Calculated properties

r2SCAN predicts that an In atom (bonded to 6 O at 2.17 to 2.36 Å) in non-crystalline InGaZnO<sub>4</sub> (pristine, quenched model 1) (remark: such values missed their lab check, which had only other elements; a learned potential made the glass; the sign means little, as η is near 1) has a C_Q (e²qQ/h) of ¹¹⁵In of 103 MHz and an electric field gradient asymmetry parameter of 0.91.